DFT results

When the gas-phase dissociative ionization e⁻ + SiF3(OAc) → SiF3 + OAc⁺ (rearranged) + 2 e⁻ is calculated with PBE0-D3(BJ)//ωB97X-D3(BJ) (remark: not checked against measurements), the reaction threshold energy from thermochemistry at 0 K is 12.94 eV.